{"formula": "BaLaAl2O6", "sg": "Fm-3m", "case": "Sc substituting for La, 1 in 4", "xc": "DFT (r2SCAN)", "remark": "doubtful: the result may have an error that comes from the set-up or the analysis", "mean distance from the doped site to its 12 nearest neighbours [Å]": 2.633}
{"formula": "Fe2MnSnN", "sg": "P4/mmm, tetragonal", "case": "Ga_Sn center, 25% Ga", "xc": "DFT-PBEsol", "mean distance from the doped site to its 12 nearest neighbours [Å]": 2.627}
{"formula": "K4Ru2OCl10", "sg": "I4/mmm, tetragonal", "case": "Ca_K center (12-fold site), 12.5% Ca", "xc": "DFT-PBEsol", "remark": "doubtful: the result may have an error that comes from the set-up or the analysis", "mean distance from the doped site to its 12 nearest neighbours [Å]": 3.333}
{"formula": "Al5Si", "sg": "P31m", "case": "Sb substituting for Si, 1 in 12", "xc": "DFT (r2SCAN)", "mean distance from the doped site to its 12 nearest neighbours [Å]": 2.922, "change in volume per atom [%]": 1.408}
{"formula": "AuAgIn", "sg": "I4mm, tetragonal", "case": "Mg_In center, 20% Mg", "xc": "DFT-PBEsol", "remark": "doubtful: the cells may differ in a second way, such as a distortion that only some of them made, so their differences needn't come from the stated change", "mean distance from the doped site to its 12 nearest neighbours [Å]": 2.981}
{"formula": "In", "sg": "I4/mmm, tetragonal", "case": "Nb_In center, 1 in 32", "xc": "DFT (r2SCAN)", "mean distance from the doped site to its 12 nearest neighbours [Å]": 3.165, "change in volume per atom [%]": -2.781}
{"formula": "BaTiO3", "sg": "C222_1, orthorhombic", "case": "Y_Ba center (site 1 of 2), 1 in 6", "xc": "DFT (r2SCAN)", "remark": "doubtful: the result may have an error that comes from the set-up or the analysis", "mean distance from the doped site to its 12 nearest neighbours [Å]": 2.781}
{"formula": "cubic CaSiO3 perovskite", "sg": "Pm-3m", "case": "Ta substituting for Ca, 1 in 8", "xc": "DFT (r2SCAN)", "remark": "doubtful: the cell's symmetry or starting geometry may have kept it from a lower structure", "mean distance from the doped site to its 12 nearest neighbours [Å]": 2.536}
{"formula": "Au3Cu", "sg": "Pm-3m, cubic", "case": "Ni_Au center, 1 in 24", "xc": "DFT (r2SCAN)", "mean distance from the doped site to its 12 nearest neighbours [Å]": 2.758, "change in volume per atom [%]": -1.506}
{"formula": "Sc3InS", "sg": "R-3m, rhombohedral", "case": "Ge_In center, 1 in 7", "xc": "DFT (r2SCAN)", "remark": "doubtful: a label or description may not fit the structure that was computed", "mean distance from the doped site to its 12 nearest neighbours [Å]": 3.155}
{"formula": "Ag3Cu", "sg": "P-6m2, hexagonal", "case": "Ni_Cu center, 1 in 9", "xc": "DFT (r2SCAN)", "mean distance from the doped site to its 12 nearest neighbours [Å]": 2.725, "change in volume per atom [%]": -0.238}
{"formula": "Co5Pt2Ni", "sg": "R3m, rhombohedral", "case": "Cu_Co center (site 3 of 5), 5% Cu", "xc": "DFT (r2SCAN)", "mean distance from the doped site to its 12 nearest neighbours [Å]": 2.558, "change in volume per atom [%]": 0.140}